LAK on r2SCAN geometries run on non-crystalline Ga-Zn oxide of metal composition Ga:Zn = 1:1, O atom (bonded to 1 Ga and 3 Zn at 1.84 to 2.26 Å), melt-quench model no. 8, without defects (remark: such values missed their lab check; a learned potential made the glass) finished: quadrupole coupling C_Q of ¹⁷O = 2.96 MHz
LAK on r2SCAN geometries run on non-crystalline Ga-Zn oxide of metal composition Ga:Zn = 2:1, O atom (bonded to 1 Ga and 2 Zn; 2.45 Å from the defect) at an O vacancy with one H 2.0 Å away (charge -1; as H on metal; the missing O was bonded to 2 Ga and 2 Zn; the metals nearest to the vacant site are Ga at 1.5 Å, Zn at 1.6 Å, Ga at 2.0 Å, Zn at 2.7 Å and Zn at 2.8 Å) (remark: such values missed their lab check; a learned potential made the glass; metals trap two of the electrons) finished: quadrupole coupling C_Q of ¹⁷O = 3.46 MHz
r2SCAN with semicore states run on amorphous In-Ga-Zn oxide (In:Ga:Zn = 1:4:1), O atom (bonded to 2 In, 1 Ga and 1 Zn at 1.96 to 2.23 Å), defect-free, quenched sample 8 (remark: such values missed their lab check; a learned potential made the glass) finished: quadrupole coupling C_Q of ¹⁷O = 2.04 MHz
r2SCAN meta-GGA run on non-crystalline In-Ga oxide of metal composition In:Ga = 2:1, O atom (bonded to 3 Ga; 2.74 Å from the defect) at an O vacancy holding one H (charge -1; as H on metal; the missing O was bonded to 2 In and 2 Ga; nearest metals In at 1.9 Å, Ga at 1.9 Å, Ga at 2.1 Å, In at 2.6 Å and Ga at 3.5 Å) (remark: such values missed their lab check; a learned potential made the glass; metals trap two of the electrons, and in HSE06 such forms are almost never as stable as charge +1) finished: quadrupole coupling C_Q of ¹⁷O = 5.06 MHz, field-gradient asymmetry η = 0.15
LAK on r2SCAN geometries run on amorphous In-Ga-Zn oxide (In:Ga:Zn = 2:3:1), O atom (bonded to 3 In and 1 Ga; 3.54 Å from the defect) at an O vacancy (charge +2; the missing O was bonded to 2 Ga and 1 Zn; nearest metals Zn at 2.2 Å, In at 2.5 Å, Ga at 2.7 Å, Ga at 3.0 Å and Zn at 3.2 Å) (remark: such values missed their lab check; a learned potential made the glass; the sign means little, as η is near 1) finished: quadrupole coupling C_Q of ¹⁷O = -2.80 MHz
LAK on r2SCAN geometries run on a-InGaZnO4 cooled at a rate of 3 × 10¹² K/s, O atom (of a hydroxyl; neighbours Zn at 1.90 Å (which has 4 O), Zn at 1.95 Å (4 O), Zn at 2.03 Å (5 O); H at 1.032 Å; 1.03 Å from the defect) at interstitial H (charge +1; as a hydroxyl; nearest metals Zn at 2.3 Å, Zn at 2.4 Å, Zn at 2.5 Å, Ga at 2.6 Å and In at 2.9 Å) (remark: such values missed their lab check; a learned potential made the glass; includes a lasting rearrangement of the glass; the sign means little, as η is near 1) finished: quadrupole coupling C_Q of ¹⁷O = -3.32 MHz, field-gradient asymmetry η = 0.80